{"formula": "FePt5", "sg": "P-3m1", "xc": "PBEsol", "magnetic moment per atom [μB/atom]": 0.59}
{"formula": "GaNiO3", "sg": "R-3, rhombohedral", "xc": "PBE", "remark": "not the ground state", "magnetic moment per atom [μB/atom]": 0.00}
{"formula": "Re3Mn3In2C2", "sg": "P-4m2, tetragonal", "case": "biaxially strained by -4.5% in the (001) plane", "xc": "PBE", "remark": "not the ground state", "magnetic moment per atom [μB/atom]": 0.62}
{"formula": "CrO", "sg": "P42/mmc, tetragonal", "xc": "r2SCAN", "magnetic moment per atom [μB/atom]": 0.00}
{"formula": "Bi2FeNiO6", "sg": "R3", "xc": "PBEsol", "magnetic moment per atom [μB/atom]": 0.40}
{"formula": "daubréelite (FeCr2S4)", "case": "under 2.5 GPa pressure", "xc": "PBE", "magnetic moment per atom [μB/atom]": 0.29, "expt.": "FeCr2S4 (spinel, Fd-3m) at ambient pressure: saturation moment per atom 0.214 μB"}
{"formula": "yavapaiite-type BaMoP2O8", "case": "biaxially strained by +2% in the (001) plane", "xc": "LDA", "magnetic moment per atom [μB/atom]": 0.17}
{"formula": "Pb2RuNbO6", "sg": "P4/mmm, tetragonal", "xc": "PBEsol", "magnetic moment per atom [μB/atom]": 0.10}
{"formula": "CoCuAl", "sg": "F-43m, cubic", "case": "biaxially strained by +1.5% in the (111) plane", "xc": "LDA", "magnetic moment per atom [μB/atom]": 0.19}
{"formula": "FeO", "sg": "Fm-3m, cubic", "xc": "PW91", "magnetic moment per atom [μB/atom]": 2.00}
{"formula": "VTaNb2N4", "sg": "P4/mmm", "xc": "PBE", "magnetic moment per atom [μB/atom]": 0.11}
{"formula": "NiMn", "sg": "Amm2, orthorhombic", "case": "under 5 GPa pressure", "xc": "r2SCAN+rVV10", "magnetic moment per atom [μB/atom]": 0.00}
{"formula": "CrVO3", "sg": "R3c, rhombohedral", "xc": "PBE+U", "magnetic moment per atom [μB/atom]": 0.20}
{"formula": "TiAl3O6", "sg": "R3", "case": "+1.5% biaxial strain in the (0001) plane", "xc": "rev-vdW-DF2", "magnetic moment per atom [μB/atom]": 0.10}
{"formula": "MgCoBO4", "sg": "Ccc2, orthorhombic", "xc": "r2SCAN", "magnetic moment per atom [μB/atom]": 0.00}
{"formula": "Fe5Co3", "sg": "C2/m, monoclinic", "case": "biaxially strained by -2.4% in the (001) plane", "xc": "PBEsol", "magnetic moment per atom [μB/atom]": 2.20}